DFT results

At the AM05 level, PtIr2Cu3 (P-6m2) (remark: doubtful: it includes the strain energy of another functional's geometry) shows a heat of formation of 0.07 eV atom⁻¹.

According to optPBE-vdW, InGaSb2P4 (Amm2) has a calculated electronic band gap of 0.00 eV.

According to SevenNet-0 (machine-learned potential), CdB2SiO6 (R-3) has a heat of formation of -2.23 eV atom⁻¹.

At the DFT-PBEsol level, In3Ga2N4As (R3m) (uniaxial strain ∥ [0001]: +1.5%) (remark: without LO-TO splitting) shows a highest phonon wavenumber at q = 0 (without LO–TO splitting) of 628 cm-1.

According to PET-MAD-S 1.6 (machine-learned potential), BaAuIn3 (I4mm) (remark: without LO-TO splitting) has a highest phonon wavenumber at q = 0 (without LO–TO splitting) of 153 cm-1.

According to EAM (force field), TiTa2W3 (P2/m) (remark: without LO-TO splitting) has a highest phonon wavenumber at q = 0 (without LO–TO splitting) of 275 cm-1.

According to DFT-PBEsol, KAg3ZrSe4 (P-43m) (uniaxial strain ∥ [110]: -0.8%) (remark: without LO-TO splitting) has a highest phonon wavenumber at q = 0 (without LO–TO splitting) of 288 cm-1.

At the r2SCAN+D3(BJ) level, Sn2TaSe4Te2 (C2/m) shows a heat of formation of -0.43 eV atom⁻¹.

According to DFT-HSE06, Ca2AuPd (Fm-3m) (remark: without LO-TO splitting) has a highest phonon wavenumber at q = 0 (without LO–TO splitting) of 208 cm-1.

At the DFT-PBEsol level, Mg2SiTe2Se2 (Fmm2) shows a heat of formation of -0.65 eV atom⁻¹.

At the SCAN+rVV10 level, Zr3PdPtNiAl3 (P-6) shows an electronic DOS in a window of about ±0.2 eV centered on the Fermi energy of 0.354 states/eV per atom.

According to rVV10, ZrNbSe2Te2 (P2/m) has a density of 6.156 g/cm3, a mean nearest-neighbour (NN) spacing of 2.738 Å, a cell parameter a of 6.497 Å, a lattice parameter b of 3.748 Å, a length of lattice vector c of 6.623 Å and a β (conventional cell) of 92.77 deg.

At the optB88-vdW level, V2MoSi (Ama2) shows a heat of formation of -0.42 eV atom⁻¹.

At the PBEsol on HSE06 bands+SOC level, SiSn (Imm2) shows a μ_n (directional avg., T = 300 K) of 3228 cm²/Vs and a μ_h (300 K, directional average) of 3080 cm²/Vs.

In experiments on unstrained GaS (β, P63/mmc), the highest zone-centre phonon is 360.6 cm⁻¹ (single crystal, 298 K, A1g, highest Raman-active mode, Raman scattering). According to optB88-vdW, hexagonal gallium(II) sulfide (uniaxial strain ∥ [11-20]: +2%) (remark: without LO-TO splitting) has a highest phonon wavenumber at q = 0 (without LO–TO splitting) of 352 cm-1.

At the DFT-r2SCAN level, RbNaI2O6 (Pm) shows an average electron effective mass of 0.49 m_0.

According to DFT-r2SCAN, CsRbLi2BrCl3 (Cm) has an average volume per atom of 29.6 A^3/atom.

At the DFT-HSE06 level, Ni3GaSi2 (P6/mmm) shows a calculated electronic band gap of 0.00 eV.

At the DFT-r2SCAN level, Ca2AlBiO6 (I4/m) shows a heat of formation of -2.46 eV atom⁻¹.

According to HSE12s, Ti3Pd5 (P4/mmm) has an average volume per atom of 15.2 A^3/atom.

According to DFT-PBEsol, Mg2TiCu (I4/mmm) has a room-temperature resistivity of 39.8 μΩ-cm.

According to HISS, CdInGaSe2Te2 (C2) (2 GPa) has a calculated electronic band gap of 2.17 eV.

At the mBJ level, PbGeSnSSe2 (Amm2) (remark: doubtful: the gap is so narrow that the bands may be inverted) shows an average electron effective mass of 0.21 m_0.

At the DFT-HSE06 level, SnGe3O8 (R-3) (remark: doubtful: the cell and its end members may not have kept one structure) shows a mixing energy relative to SnO2 and GeO2 in the Pa-3 structure of -11.37 meV per atom.